a free-standing (112) film of 8 cation layers cut from tetragonal (P42/nmc) Hf0.5Zr0.5O2, indexed on a 3.6 × 3.6 × 5.2 Å cell, Hf and Zr in alternate planes, with 1 × (O replaced by 2 F) on each face per 37 Å² cell; r2SCAN+rVV10 (remark: not checked against measurements; it may have no barrier to the lower form; only metastable); mean bond length of F bound to 1 cation (at the face with the higher vacuum level): 1.92 Å; mean Bader charge of F bound to 1 cation (at the face with the higher vacuum level): -0.70 e; mean bond length of O bound to 3 cations (at the face with the higher vacuum level): 2.09 Å; mean Bader charge of O bound to 3 cations (at the face with the higher vacuum level): -1.30 e